DFT results

Compound; Symmetry; Case; Functional; Remark; Result
cubic Fe2 Sn1 Zr1; Fm-3m, cubic; -; PBEsol; doubtful: two programs disagree under PBEsol; "reflectance at 589 nm 45.32 %; Im(ñ) at 589 nm 2.249"
orthorhombic ordered W0.5Mo1.5CuAl5; Cmmm, orthorhombic; neutral tungsten-on-molybdenum antisite defect (WMo) (next to 12 Al), 32-atom host supercell; r2SCAN; -; "mean radial displacement of the defect's first coordination shell (positive outward) 0.000 Å; largest host-atom relaxation distance 0.007 Å"
Co1 Rh1; -; (110) film, thickness ≈ 9 Å, indexed as {100} in the underlying cubic cell, Al substituted for the outermost Co; HSE06; -; "D(E) averaged from about 0.2 eV below to about 0.2 eV above E_F 0.406 states/eV per atom; degree of spin polarisation around E_F -38.20 %; maximum local spin moment 2.361 Bohr magnetons"
GaTaO4; I41md; (110) surface, 11.6 Å film; LDA; doubtful: it includes the strain energy of another functional's geometry; specific surface energy 1.37 J/m²